[DD-PBE0 on r²SCAN geometries] Cu interstitial in a-ZrO2, charge state q = +2, electron chemical potential at midgap, average over the cells' most stable sites (remark: not checked against measurements; a learned potential made the glass): solution energy (against a free Cu atom) = -2.96 eV
[RPBE on r²SCAN geometries] CuAl2 [I4/mcm], nickel incorporated on the copper sublattice (Ni_Cu) (remark: not checked against measurements): solution energy (against bulk Ni and bulk Cu) = -0.88 eV
[r2SCAN] Ta interstitial in a-TaN, starting positions at the largest voids, after relaxation, mean over sites (remark: not checked against measurements; a learned potential made the glass): solution energy (against bulk Ta) = 0.36 eV
[r²SCAN+rVV10] Si27C18O45H54 model of porous organosilicate glass (SiCOH) with two methyls for every three silicon atoms, one NH3 molecule, energetically preferred site in one glass model, centered 2.56 Å from the nearest atom of the unperturbed network, closest approach H–O at 2.30 Å (remark: not checked against measurements; the glass is a bond-switching model): solution energy (from the free gas, negative if bound) = -0.38 eV, zero-point correction to the solution energy = 0.05 eV